{"formula": "dissociation of adsorbed CH2NH into adsorbed CHNH and H on Ni(111)", "xc": "RPBE//rev-vdW-DF2", "Ea from the adsorbed reactant [eV]": 0.32, "ETS − E(gas-phase reactant) [eV]": -0.08}